TiNbWN3 [#156], neutral point defect v_N (next to 3 Nb and 3 W), 24-atom cell, from the pure elements | PBEsol | energy of formation: 3.86 eV
ordered Sn0.125Ge0.75Si0.125 [#8], point defect In_Ge (site 4 of 12), 1 in 36 | r2SCAN | lattice parameter a: 7.067 Å | lattice constant b: 4.081 Å | unit-cell parameter c: 26.87 Å | avg. dopant–NN distance (4 neighbors): 2.590 Å | change in average atomic volume: 0.860 %
Cr3As [Pm-3n] | PBEsol+DMFT | largest persistent d-electron local moment in the paramagnet: 0.223 Bohr magnetons | largest unscreened (instantaneous) d-shell local moment: 1.972 Bohr magnetons
Sr4GeTeI2 [#10], point defect Sb_Ge, 1 in 4 | PBEsol | calculated electronic gap between occupied and empty levels: 0.000 eV
Sc2Zn2Sn(100) [#127], 13.6 Å film | HSE06 | calculated bandgap energy: 0.00 eV
ordered Sc0.625Al0.375N [#99], neutral point defect v_Al (site 2 of 2), 32-atom cell, from the pure elements | HSE06 (remark: doubtful: it includes the strain energy of another functional's geometry) | energy of formation: 8.71 eV
Cd4S3Se [C2/m], (010) surface, 5.8 Å film | PBEsol | surface energy per unit area: 0.79 J m⁻²
TiNbRu3Al(010) [#38], 4.3 Å film | r2SCAN | surface energy per unit area: 2.55 J m⁻²
ordered Zr0.75Ti0.25As(11-20) [#156], 5.6 Å film | MACE-MPA-0 (machine-learned potential) | surface energy per unit area: 1.35 J m⁻²
NaIBr3 [P-1] | WC (remark: doubtful: it includes the strain energy of another functional's geometry) | formation energy per atom: -0.88 eV atom⁻¹
Ir2ZnAl [P4/mmm], neutral Al-on-Zn antisite, 32-atom cell | r2SCAN | DOS within ~0.4 eV of EF: 0.226 states/eV per atom
PbSn2S2Se(100) [#36], 11.3 Å film | LDA | E_vac − E_VBM: 4.74 eV
TaPd(110) [#123], 3.9 Å film | PBEsol | DOS within ~0.2 eV of EF: 1.045 states/eV per atom
AgHg2InSeS3 [#8] | SCAN (remark: doubtful: it includes the strain energy of another functional's geometry) | formation energy per atom: -0.35 eV atom⁻¹
TiTaAl4 [#63] | r2SCAN | lattice parameter a: 3.904 Å | lattice constant b: 12.16 Å | unit-cell parameter c: 7.982 Å
CsKMnCl4Br2 [I-4m2] | PBEsol | density ρ: 3.462 g cm⁻³ | mean nearest-neighbour (NN) spacing: 2.584 Å | lattice parameter a: 7.176 Å | unit-cell parameter c: 9.845 Å | mean bond length at the K site for 12-fold coordination: 3.560 Å | mean bond length at the Cs site for 12-fold coordination: 3.560 Å